Computed values

1. 180° DW on (010) in o-Hf0.375Zr0.625O2 (Pca21), with the tetragonal pattern reversed and the polar layers in register, which is locally Pbca, one random arrangement of 168 sites: PBEsol on r2SCAN+rVV10 geometries (remark: not checked against measurements) σDW -23 mJ/m²
2. 180° domain wall parallel to (11-20) in Al0.833Mg0.083Hf0.083N (wurtzite, P6_3mc), the armchair inversion boundary, one random arrangement of 240 sites: LDA on r2SCAN+rVV10 geometries (remark: not checked against measurements) σDW 271 mJ/m², mean energy barrier for one-step propagation of a planar domain wall 222 mJ/m²
3. 180° domain wall parallel to (10-10) in CdSe (wurtzite, P6_3mc), the zigzag inversion boundary IDB*, at -3% biaxial strain across the polar axis: DFT-r2SCAN (remark: not checked against measurements; the functionals may have ended in unlike forms of the wall) σDW 117.1 mJ/m²